{"compound": "first transition state in the aqueous oxidation of the Si-Si bond of SiH2-SiH2 in the ring SiH2(SiH2)4 (a cluster model of amorphous silicon) by H2O2", "system": "3 further explicit waters, etchant at 1 mol/L, multistep oxidation; at this point: Si-O forms and 2 H transfers", "method": "ωB97M-V/SMD//B3LYP-D4", "Wiberg bond index of the Si–Si bond to the leaving group": 0.95, "net atomic charge of the silicon centre from intrinsic atomic orbitals [e]": 0.34, "partial charge on the leaving silicon from intrinsic atomic orbital analysis [e]": 0.19, "WBI of the forming Si–O bond": 0.23}
{"compound": "initially pristine α-MoO3(010) with HBr adsorbed at 3.1 nm⁻²", "system": "surface area of 1.29 nm² per cell", "method": "r2SCAN+rVV10", "remark": "a rebuilt layer, which a real surface needn't reach; the slab may be too thin", "mean atoms-in-molecules (AIM) charge on added Br attached to 1 Mo and sitting more than 0.6 Å below the highest of them [e]": -0.43, "average d(Br–Mo) (added Br bound to 1 Mo, one or more of which sit over 0.6 Å above it) [angstrom]": 2.538}
{"compound": "β-Si3N4(0001) with 6.0 OH and 6.0 NH per nm², after replacing 6.0 OH per nm² by Br", "system": "surface area of 1.50 nm² per cell", "method": "RPBE//r2SCAN+rVV10", "remark": "the starting surface has a lower form", "vacuum-level shift ΔE_vac from the unmodified surface, with the slab-interior potential as reference [eV]": -0.13}
{"compound": "hydroxylated α-cristobalite SiO2(101) (single silanols, 4.9 OH/nm²)", "system": "reaction O-SiF3* + H2O → O-SiF2(OH)* + HF (co-reactant's ligand exchange; following O-H* + SiF4 → O-SiF3* + HF; the grafted Si is bonded to one O of the surface), in-plane supercell area of 1.63 nm²", "method": "transition-state theory on rev-vdW-DF2//r2SCAN+rVV10", "remark": "r2SCAN+rVV10 missed its lab check on barriers; a higher saddle may lie on the way; the products lie above the transition state", "log10 of the rate constant (s⁻¹) for reaction from the adsorbed state at 300 °C": 5.8, "log10 of the rate constant (s⁻¹) for reaction from the adsorbed state at 400 °C": 6.5}
{"compound": "Si(110)/SiO2 interface", "system": "Si dangling bond (backed by three Si, a centre of the Pb family) with added Cl near the interface, distance from interface 2 into the Si: 0.8 Å", "method": "HISS", "remark": "one site in one model; the site was built around H, so may be tight; a lower structure may be missing; not checked against measurements", "energy change on passivation, with atoms exchanged with Cl2 molecules and the Fermi level at the centre of the silicon band gap (negative if energy is released) [eV]": -1.79, "passivation energy with HCl, releasing 1/2 H2 (negative if exothermic, Fermi level at Si midgap) [eV]": -0.77}
{"compound": "a-GeSe2", "system": "reaction Se-Se + H2S → Se-SH + H-Se of one molecule with one Se-Se bond, at one 2.34 Å bond picked for a low transition state and for a low product, with the attacked Se bonded to 1 Se and 1 Ge, and the leaving Se to 1 Se and 1 Ge at an angle of 101° to the bond, with the molecule beside it, before it reacts", "method": "r2SCAN+rVV10", "remark": "a learned potential made the glass", "QTAIM charge of the attacked Se center [e]": -0.20, "Bader effective charge of the departing Se atom [e]": -0.27, "AIM charge on the sulfur atom from the reactant molecule [e]": 0.05, "Bader charge on the transferred H atom [e]": -0.02}
{"compound": "α-Al2O3", "space_group": "R-3c, #167", "system": "tungsten on the aluminum site (W_Al), spin state with total moment 0 μB for defect charge +3 and 1 μB for defect charge +2", "method": "HISS", "remark": "the carrier changes its orbital on the way; a lower state was found; such barriers missed their lab check, and real ones can be far lower", "classical hole capture barrier at charge +2 from the configuration coordinate diagram [eV]": 0.40, "Eb (Marcus), hole capture, q = +2 [eV]": 0.35}
{"compound": "vacuum-separated Hf0.5Zr0.5O2 (001) slab containing 6 cation planes and constructed from the tetragonal structure (space group P42/nmc)", "system": "orientation referred to a 3.6 × 3.6 × 5.2 Å cell, alternate Hf and Zr planes, 1 replacements of 3 O by 2 N on each surface per 26 Å² cell", "method": "LDA on r2SCAN+rVV10 geometries", "remark": "not checked against measurements; the film left that phase as it relaxed, and what it became depends on the search; the bare film is only metastable", "total energy change from the clean film per replacement of 3 O by 2 N, with NH3 uptake and H2O release (exothermic if negative) [eV]": 5.063}
{"compound": "hydroxylated (0001) slab of hexagonal La2O3 bearing 10.0 OH per square nanometer of surface", "system": "reaction O-Ta(NMe2)4* + H2O → O-Ta(NMe2)3(OH)* + HNMe2 (co-reactant's ligand exchange; following O-H* + Ta(NMe2)5 → O-Ta(NMe2)4* + HNMe2; the grafted Ta is bonded to one O of the surface), A = 1.20 nm² per surface cell", "method": "r2SCAN+rVV10", "Bader charge on the reacting Ta atom in the transition state [e]": 2.77, "Bader charge on the reacting N atom in the transition state [e]": -1.23, "Bader charge on the reacting O atom in the transition state [e]": -1.23, "Bader charge on the reacting H atom in the transition state [e]": 0.55}
{"compound": "monoclinic HfO2", "space_group": "P21/c", "system": "Sc on Hf's site next to W on Hf's site, in its lowest form at each charge", "method": "DD-r2SCAN", "remark": "not checked against measurements", "Ω_rel for q = -1 with EF at the valence-band maximum [Å3]": -1.1, "ΔV_rel (q = -1, EF = EC) [Å3]": -2.3}
{"compound": "antipolar orthorhombic (Pbca) Hf0.5Zr0.5O2 with La on 12.5% of the cation sites and W on 6.25% of the cation sites", "system": "stress-free, one quasi-random Hf13Zr13La4W2O64 cell", "method": "r2SCAN+rVV10", "mean Bader charge on La atoms [e]": 2.15, "mean Bader charge on Hf atoms [e]": 2.73, "mean Bader charge on Zr atoms [e]": 2.68, "mean Bader charge on W atoms [e]": 3.11, "mean Bader charge on O atoms [e]": -1.33}
{"compound": "a shorted capacitor of tetragonal (P4mm) PbTiO3 (001) between RuO2-ended SrRuO3(001) electrodes", "system": "17 cation planes thick, ending in PbO, cubic perovskite SrRuO3 strained to fit the film, abrupt single-domain model, with Ca in place of all the outermost cations at its top interface, polarized toward the top interface, planes counted from the interface that the polarization points away from", "method": "r2SCAN+rVV10", "remark": "not checked against measurements", "DOS at the Fermi level in cation layer 1 [per eV per cation]": 0.044, "DOS at the Fermi level in cation layer 2 [per eV per cation]": 0.015, "DOS at the Fermi level in cation layer 3 [per eV per cation]": 0.0017, "DOS at the Fermi level in cation layer 4 [per eV per cation]": 0.00050, "DOS at the Fermi level in cation layer 5 [per eV per cation]": 3.8e-05, "DOS at the Fermi level in cation layer 6 [per eV per cation]": 1.9e-05}
{"compound": "initially bare ZrN(100), after adsorbing 9.5 F per nm²", "system": "removal of one surface atom as ZrF(g), 0.84 nm² cell", "method": "rev-vdW-DF2//r2SCAN+rVV10", "remark": "not checked against measurements; a rebuilt layer, which a real surface needn't reach; an upper bound", "minimum removal energy over the sites sampled, any ligands coming from the surface [eV]": 8.19}
{"compound": "orthorhombic Hf0.5Zr0.5O2 between TiN(111) electrodes with 5.6 more O per nm²", "system": "interstitial N (1.5 Å outside the electrode's outer plane that the polarization points towards; nearest its centre are N at 0.0 Å, Ti at 2.1 Å and Hf at 2.1 Å) in a stack", "method": "PBEsol on r2SCAN geometries", "remark": "atoms' shifts narrowly missed their lab check; one small model of the interface; the oxide has a head-to-head domain wall; includes a wider rearrangement of the stack", "Ti 2p ΔBE due to the defect (initial state, single atom, r = 2.1 Å from the defect centre) [eV]": -0.12, "Hf 4f ΔBE due to the defect (initial state, single atom, r = 2.1 Å from the defect centre) [eV]": -0.49, "Ti 2p ΔBE due to the defect (initial state, single atom, r = 2.2 Å from the defect centre) [eV]": -0.02, "Hf 4f ΔBE due to the defect (initial state, single atom, r = 2.3 Å from the defect centre) [eV]": -0.01, "Ti 2p ΔBE due to the defect (initial state, single atom, r = 2.3 Å from the defect centre) [eV]": -0.02, "defect-induced O 1s BE shift without final-state effects (one atom 2.8 Å from the defect center, lower signed value of the 2 site types there) [eV]": -0.25}
{"compound": "AlH(CH3)2 adsorbed on the PF3-precovered (3.3 nm⁻²), Al/Co-terminated CoAl(110) surface", "system": "in-plane cell area 0.91 nm²", "method": "r2SCAN+rVV10//rev-vdW-DF2", "remark": "the same calculation in rev-vdW-DF2 missed its lab check on clean surfaces; a pose with a barely broken bond is lower; an adsorbed state may be short-lived; only a state on top of the layer, and a chemisorbed one may have been missed; it may split as it lands; the slab's lower magnetic state isn't used", "surface binding energy of the adsorbate, Eb (negative if bound) [eV]": -0.42}
{"compound": "Sn substituting for Ta in amorphous Ta50Si20N30", "system": "avg. over sites", "method": "r²SCAN", "remark": "not checked against measurements; a learned potential made the glass; sites were chosen for an easy hop of the host's atom", "dopant–vacancy pair binding energy, adjacent Ta vacancy, positive if attractive [eV]": 0.61}